[r2SCAN] monoclinic lanthanum yttriate (LaYO3) (P21/m): static k value = 12; vs experiment: LaYO3 (Pnma): static permittivity 29 (film, La2O3 and Y2O3 combined 1:1)
[r2SCAN+D3(BJ)-ATM] monoclinic BeMg3Te2S2 (Cm): ε_∞ (isotropic average) = 4.880, n_avg (long-wavelength limit, mean over directions) = 2.209
[r2SCAN] monoclinic Ga5AsSb4 (Cm): average distance from the Ga site to its 4 nearest neighbors = 2.617 Å
[PBEsol] orthorhombic Hf3Rh6ZnGa2 (Immm) (remark: doubtful: the cell and its end members may not have kept one structure): mixing energy relative to HfRh2Zn and HfRh2Ga in the Fm-3m structure = -1.273 meV atom⁻¹
[LDA] hexagonal phosphorus(III) chloride (PCl3) (P63): elastic modulus C33 = 14.77 GPa, elastic modulus C44 = 8.38 GPa, Hill-averaged Poisson ratio = 0.293
[PBEsol] orthorhombic BaSrAl4S4Se4 (C222), under an applied pressure of 2 GPa: computed smallest direct gap = 3.288 eV
[PET-MAD-S 1.6 (machine-learned potential)] tetragonal ScZr2Al (I4/mmm): Voigt–Reuss–Hill shear modulus = 27.95 GPa, E_Hill = 74.59 GPa, elastic modulus C11 = 99.48 GPa, elastic modulus C12 = 89.56 GPa, elastic modulus C13 = 49.40 GPa, elastic modulus C33 = 104.8 GPa
[PET-OMat-S (machine-learned potential)] orthorhombic Cs3Au2Br (Immm): V/N = 51 Å³ per atom
[PBEsol] tetragonal Cs2RuClBr5 (I4mm): magnetic moment = 0.2 Bohr magnetons per atom
[WC] trigonal YHf2N3 (P-3m1): density of states within about 0.2 eV of the Fermi energy = 0.251 states/eV per atom
[HSE06] orthorhombic TaPt (Cmcm): S-wave velocity of the polycrystalline material = 2.026 km s⁻¹, Θ_D (elastic) = 266.6 K
[vdW-DF3-opt1] tetragonal MgY2Ag (P4/mmm): elastic modulus C13 = 41.31 GPa, elastic modulus C33 = 74.70 GPa, elastic modulus C44 = 36.22 GPa, Hill-averaged Poisson ratio = 0.282, v_L (polycrystal) = 4.241 km s⁻¹, S-wave velocity of the polycrystalline material = 2.337 km s⁻¹
[PBEsol] triclinic In5GaAs3PSb2 (P1): lowest optical phonon frequency at Γ (imaginary shown as negative) = 39.90 1/cm
[vdW-DF3-opt2] tetragonal Hf2ZrRh (P4/mmm): lowest optical phonon frequency at Γ (imaginary shown as negative) = 80.69 1/cm
[DD-PBE0] trigonal InAl2PAs2 (P3m1), -1% [0001] uniaxial strain: computed band gap = 1.5 eV
[PBEsol] monoclinic Sr3La3P3TeSe2 (Cm): v_L (polycrystal) = 4.488 km s⁻¹, S-wave velocity of the polycrystalline material = 2.604 km s⁻¹, Θ_D (elastic) = 279.1 K
[PET-OMAD-S (machine-learned potential)] orthorhombic TiHf3B4 (Pmm2): compression modulus = 175 GPa
[r2SCAN] tetragonal MgNiIn (I4mm), keeping the MgPtIn lattice: in-plane ρλ product = 11.03 10⁻¹⁶ Ω m², ρλ along the c-axis = 13.71 10⁻¹⁶ Ω m²
[PET-OMAD-S (machine-learned potential)] rhombohedral CuAl4Si (R-3m): compression modulus = 88 GPa
[r2SCAN] tetragonal Zn5InGe (P4/mmm): formation enthalpy = 0.2 eV atom⁻¹
[r2SCAN] hexagonal Ga4P3N (P63mc): frequency of the highest optical mode at Γ in the computed cell = 564.3 1/cm, mixing energy relative to GaN and GaP in the P63mc structure = 114.1 meV atom⁻¹
[HSE06] rhombohedral MgCr2SnO6 (R3): formation enthalpy = -2.2 eV atom⁻¹
[PBEsol] orthorhombic Mo2WRh5 (Amm2): v_L (polycrystal) = 6.292 km s⁻¹, S-wave velocity of the polycrystalline material = 3.495 km s⁻¹, Θ_D (elastic) = 480.1 K
[HSE06] cubic Sc4FeRu3 (Im-3m): density of states within about 0.4 eV of the Fermi energy = 0.365 states/eV per atom, spin polarisation near the Fermi level = 7.46 %, max. atomic spin moment m_s = 3.410 Bohr magnetons
[PBEsol] AgZnScSe3 (Cm): Θ_D (elastic) = 144.1 K
[PET-OMat-S (machine-learned potential)] tetragonal BeLi2SiTe4 (I-4): compression modulus = 30 GPa
[GLLB-SC] Bi2O2Se (I4/mmm), at 7.5 GPa: computed band gap = 1.7 eV
[MACE-MPA-0 (machine-learned potential)] tetragonal La6MnZnN2 (I4/mmm): V/N = 25 Å³ per atom
[vdW-DF] VCuNi (P-6m2): formation enthalpy = 0.0 eV atom⁻¹
[PBEsol+DMFT] β-molybdenum monoboride (Cmcm), (001) in-plane biaxial strain of -0.8%: long-time d-shell moment in the paramagnet (maximum over sites) = 0.037 Bohr magnetons, max. d-shell μ_inst = 1.715 Bohr magnetons, ratio of the quasiparticle effective mass to the band mass = 1.085
[HSE06] NbMo4Pt2Ru (P-4m2): computed band gap = 0.0 eV
[HSE06] rhombohedral Mg2Zn3S4Te (R3m), (0001) biaxial strain, ε_∥ = +1.5%, ε_⊥ = 0 (remark: without LO-TO splitting): maximum zone-center phonon frequency (no LO-TO splitting) = 387 1/cm